Simulation summary

| compound | space group | case | functional | remark | result | measured |
|---|---|---|---|---|---|---|
| Pb2SSe | R-3m | +2% biaxial strain in the (11-20) plane | PET-OMAD-S (machine-learned potential) | - | elastic strain energy 5.607 meV per atom; average in-plane stress (tensile positive) 1.596 GPa | - |
| Ba3P | P6_3/mcm | at 4 gigapascals | MACE-MPA-0 (machine-learned potential) | without LO-TO splitting | maximum zone-center phonon frequency (no LO-TO splitting) 257 cm⁻¹ | - |
| TiPtSe4 | P2/m | - | PET-OMat-S (machine-learned potential) | doubtful: it includes the strain energy of another functional's geometry | formation energy from the elements -0.67 eV per atom | - |
| NiMnInAl | P4/mmm | - | DFT (PBEsol) | - | average volume per atom 13.9 Å³ per atom | - |
| LaRhGe3 | I4mm | -1% biaxial strain in the (001) plane | DFT (r2SCAN) | - | strain perpendicular to the (001) plane 0.861 % | - |
| Mo3NbS3Se2Te3 | Pm | ε_[100] = +0.75%, uniaxial | PBE+D3(BJ) | - | average volume per atom 20.8 Å³ per atom | - |
| delafossite CoPdO2 | R-3m | at 12 gigapascals | PET-OMat-S (machine-learned potential) | - | average volume per atom 9.9 Å³ per atom | - |
| Be4CuAs3 | P-6m2 | - | PBE+D3(BJ) | doubtful: it includes the strain energy of another functional's geometry | formation energy from the elements 0.45 eV per atom | - |
| B4As3Sb | Cm | - | PET-MAD-S 1.6 (machine-learned potential) | - | average volume per atom 14.8 Å³ per atom | - |
| Ti4HfC2N3 | R3m | (0001) plane strained biaxially by -0.5% | DFT (r2SCAN) | - | average volume per atom 10.2 Å³ per atom | - |
| ZrGe2SiO8 | C2 | C2 ordering, 100% unlike pairs | hybrid DFT (HSE06) | - | calculated E_gap 6.28 eV | - |
| Ag3Ta | Pm-3m | ε_[111] = +1.5%, uniaxial | EAM (force field) | - | elastic strain energy 1.857 meV per atom; uniaxial stress (tension positive) 2.275 GPa | - |
| MoZrS4 | - | 2D form, +3.6% in-plane biaxial strain | PET-OMat-S (machine-learned potential) | - | elastic strain energy 31.39 meV per atom; average in-plane stress (tensile positive) 3.865 N/m | - |
| cubic perovskite AlLaO3 | - | ε_[110] = -3%, uniaxial | WC | - | calculated direct gap E_g,dir 3.216 eV | unstrained AlLaO3 (perovskite, R-3c): band gap = 5.6 eV |
| ordered Ba0.2Sr0.8 | R-3m | - | rev-vdW-DF2 | - | average volume per atom 56.0 Å³ per atom | - |
| CuZnO2 | P3m1 | - | SevenNet-0 (machine-learned potential) | - | formation energy from the elements -0.93 eV per atom | - |
| ordered Mg0.5Zn0.5O | Ama2 | - | DFT (PBE) | - | formation energy from the elements -2.03 eV per atom | - |
| SnSi2O6 | C2 | at 16 gigapascals | AM05 | - | calculated E_gap 3.17 eV | - |
| Sn2CaSrO6 | Fm-3m | at 5 gigapascals | DFT (PBEsol) | - | calculated direct gap E_g,dir 1.988 eV | - |
| Cd2SbCl | R-3m | - | AM05 | - | electronic density of states near the Fermi level (within about 0.2 eV) 0.263 states/eV per atom; Fermi-surface average of v_F 7.062 10⁵ m/s | - |
| Ga3P2As | Imm2 | - | DFT (PBEsol) | - | Voigt–Reuss–Hill shear modulus 49.80 GPa; Hill-averaged Young's modulus 123.5 GPa; ν (Hill average) 0.240; empirically predicted hardness H_V 7.520 GPa; longitudinal wave velocity of the polycrystalline aggregate 5.640 km s⁻¹ | - |
| AlCuK4F8 | C2/m | (001) plane strained biaxially by -3% | DFT (PBEsol) | - | longest K bond length in the first coordination shell 3.361 Å; strain perpendicular to the (001) plane 2.996 % | - |
| NiPdGe2 | P2_1/m | (001) biaxial strain, ε_∥ = +3%, ε_⊥ = 0 | SevenNet-l3i5 (machine-learned potential) | - | elastic strain energy 20.68 meV per atom; average in-plane stress (tensile positive) 6.660 GPa | - |
| Y2Sc3N5 | I4/mmm | - | DFT (PBEsol) | without LO-TO splitting | maximum zone-center phonon frequency (no LO-TO splitting) 622 cm⁻¹ | - |
| AlScB4 | Pmmm | - | PET-OMat-S (machine-learned potential) | without LO-TO splitting | maximum zone-center phonon frequency (no LO-TO splitting) 932 cm⁻¹ | - |
| Al4InP2As3 | R3m | - | LAK | - | calculated E_gap 1.41 eV | - |
| MnCdSeTe | R3m | ε_[0001] = -1%, uniaxial | PBE+U | not the ground state | directional harmonic mean hole mass ⟨1/m_h*⟩⁻¹ 0.191 mₑ; largest on-site spin moment 4.582 μB | - |
| TaSrSbO6 | F-43m | - | DFT (PBEsol) | - | softest optical mode frequency at q = 0 (negative if unstable) -83.18 cm⁻¹; mean electronic dielectric constant ε_∞ 4.457; directionally averaged long-wavelength refractive index 2.111; signed birefringence (n_ε − n_ω) 0.000 | - |
| HgPd2Ti | Fm-3m | - | MS2 | - | electronic density of states near the Fermi level (within about 0.2 eV) 0.725 states/eV per atom; Fermi-surface average of v_F 4.131 10⁵ m/s | - |
| Al7As2Sb5 | R3m | - | DFT-LDA | - | directional harmonic mean hole mass ⟨1/m_h*⟩⁻¹ 0.207 mₑ | - |
| 4H-SiC | P6_3mc | (0001) plane strained biaxially by +1.5% | GW (G0W0@PBE) | - | calculated direct gap E_g,dir 4.318 eV | unstrained SiC (3C, F-43m): smallest direct gap = 6.0 eV (298 K) |
| Hg5CdTe6 | P31m | +1.5% shear deformation between [1-100] and [0001] | DFT (PBEsol) | - | elastic strain energy 0.262 meV per atom; stress in shear 0.164 GPa | - |